When AuCuSn$_8$ in C222, no. 21 (+4.5% shear strain between [100] and [001]) is calculated with r²SCAN, the theoretical energy band gap is 0.00 eV.
We ran HSE06+D3(BJ)-ATM on CaTiO$_3$ in P4mm, no. 99 and found that its theoretical energy band gap is 3.77 eV. Measurements on CaTiO3 (Pnma) find a band gap of 3.4 eV (ceramic, approximate).
We ran HSEsol on Cs$_2$LiFeF$_6$ in P-3m1, no. 164 (on the lattice of Rb2LiFeF6) and found that its theoretical energy band gap is 4.92 eV.
When Ga$_2$AlP$_3$ in P3m1, no. 156 is calculated with PBE+D3, the theoretical energy band gap is 1.58 eV.
When In3AlO6 in R3 is calculated with GW (G0W0 from PBE), the theoretical energy band gap is 2.81 eV.
We ran HSE06 on CO$_2$ in P4$_2$/mnm, no. 136 and found that its theoretical energy band gap is 1.88 eV.
We ran GGA-PBE on Ti$_4$VCN$_4$ in R3m, no. 160 (+1% uniaxial strain along [0001]) and found that its theoretical energy band gap is 0.00 eV.
We ran optB86b-vdW on GeSi5C6 in P3m1 and found that its theoretical energy band gap is 1.79 eV.
When Pb$_2$OBr$_2$ in Cmmm, no. 65 is calculated with HSE06@PBE, the theoretical energy band gap is 1.99 eV.
We ran GGA-PBEsol on K$_3$TaO$_8$ in I-42m, no. 121 and found that its theoretical energy band gap is 3.16 eV.
When FePt$_2$Ni in P-6m2, no. 187 is calculated with GGA-PBEsol, the theoretical energy band gap is 0.00 eV.
When CaCl$_2$ in Fm-3m, no. 225 (+1.12% shear strain between [110] and [001]) is calculated with GGA-PBEsol, the theoretical energy band gap is 4.70 eV. When unstrained CaCl2 (Pnnm) is measured, the band gap is 10.5 eV (single crystal, XPS and quantum yield).
We ran vdW-DF-C09 on HfVO$_4$ in P-4m2, no. 115 (at 3 GPa) and found that its theoretical energy band gap is 0.00 eV.
We ran rVV10 on Ge2Au2Te5 in P-3m1 (P-3m1 order with 0% unlike pairs) and found that its theoretical energy band gap is 0.00 eV.
We ran HSE06+D3(BJ) on Rb$_2$AuSbI$_6$ in P4/mmm, no. 123 and found that its theoretical energy band gap is 0.00 eV.
We ran RPBE on Pd in Fm-3m, no. 225 (-0.5% uniaxial strain along [111]) and found that its theoretical energy band gap is 0.00 eV. As measured, unstrained Pd (Fm-3m) has a band gap of 0 eV (a metal, no gap).
We ran GGA-PBE on NaAgSe in P4/nmm, no. 129 (+1.5% biaxial strain in the (001) plane) (remark: doubtful: the gap is so narrow that the bands may be crossed or inverted) and found that its theoretical energy band gap is 0.14 eV.
We ran HSEsol on Pb$_3$ZrTi$_2$O$_9$ in Cmmm, no. 65 (at 8 GPa) and found that its theoretical energy band gap is 3.19 eV.
When BNbO$_4$ in I4$_1$/amd, no. 141 is calculated with GGA-PBEsol, the theoretical energy band gap is 2.75 eV.
We ran r²SCAN on InGaAl₂N₄ in I4̄, tetragonal (under an applied pressure of 7.5 GPa) and found that its theoretical energy band gap is 2.79 eV.
When In2B3N5 in Fmm2 (at 1 GPa) is calculated with rev-vdW-DF2, the theoretical energy band gap is 1.77 eV.
When K2AuInI6 in P4/mmm (at 2 GPa) is calculated with PBE+D3(BJ), the theoretical energy band gap is 0.00 eV.
We ran r²SCAN on MgCu$_6$O$_7$ in C2/m, no. 12 and found that its theoretical energy band gap is 0.00 eV.
We ran GGA-PBEsol on CoB in Pnma, no. 62 (+2% uniaxial strain along [100], other dimensions held) and found that its theoretical energy band gap is 0.00 eV. When unstrained CoB (Pnma) is measured, the band gap is 0 eV (a metal, no gap).
When GeSi$_2$C$_2$Sn in Imm2, no. 44 (at 6 GPa) is calculated with GGA-PBEsol, the theoretical energy band gap is 0.00 eV.
We ran GGA-PBEsol on W$_2$Ta in Fmmm, no. 69 and found that its theoretical energy band gap is 0.00 eV.
We ran HSEsol on SrHgPBr in Pmm2, no. 25 and found that its theoretical energy band gap is 1.35 eV.
When ordered TiGe$_{0.25}$Si$_{1.75}$ in C2, no. 5 (-2.4% uniaxial strain along [010]) is calculated with GGA-PBEsol, the theoretical energy band gap is 0.00 eV.
When Pt$_3$Cd$_3$Ga$_2$ in Pmm2, no. 25 (-0.8% uniaxial strain along [001]) is calculated with rev-vdW-DF2, the theoretical energy band gap is 0.00 eV.
When an ultrathin sheet of SnSe (+1.5% biaxial strain in its plane) is calculated with HSEsol, the theoretical energy band gap is 1.46 eV.
When Ru5GeSi4 in R-3m (+1.2% shear strain between [1-100] and [11-20]) is calculated with GGA-PBEsol, the theoretical energy band gap is 0.00 eV.
We ran GGA-PBE on TaOTe in Pmn2$_1$, no. 31 (at 2.5 GPa) and found that its theoretical energy band gap is 0.00 eV.